With r2SCAN, we obtain for Li4MnCu4P in P4/n a volume of 12.9 Å³/atom. With r2SCAN+D3, we obtain for RbH3S2 in Cmc21 a volume of 19.8 Å³/atom.